Computed values

Within DFT-r2SCAN, AgGaSn (space group P4/nmm, No. 129) is found to have a mean Bader basin volume (Ag) of 20.1 Å³, a mean Bader basin volume (Ga) of 17.4 Å³ and a mean Bader basin volume (Sn) of 24.9 Å³. Within r2SCAN+rVV10, Rb3Sr2US6 (space group C2/m, No. 12) is found to have a distance to the next valence band of its spin of 0.56 eV and a distance to the valence top of the other spin of 0.62 eV.